Computed values

ordered Cs0.5Rb0.5O [No. 5], C2 atomic arrangement with 62% mixed pairs / HSE06 hybrid DFT / total-energy difference E − E(ordered C2/c): 0.939 meV/atom